First-principles data

According to HSE06, an interstitial O defect in the near-interface region of a HfO2/SiO2/Si0.75Ge0.25(001) stack with the Si0.75Ge0.25 strained to match Si (0.0 Å into the Si0.75Ge0.25 from interface 1, the upper (001) face of Si0.75Ge0.25 against SiO2, bonded to 2 Si at charge 0, bonded to 2 Si at charge -2, Fermi level at the VBM of Si0.75Ge0.25, against O2 molecules) (remark: one site in one model; its rebonding leaves an atom further out short of a bond; not converged with the cell's size; not checked against measurements) has a formation energy (q = -1) of -0.85 eV. At the RPBE//rev-vdW-DF2 level, SiHCl/C54-TiSi2(131) (Si/Ti-terminated, axis convention a < b < c) (remark: the same calculation in rev-vdW-DF2 missed its lab check) shows a formation energy taking SiH4(g), HCl(g) and H2(g) as reference states of -1.66 eV.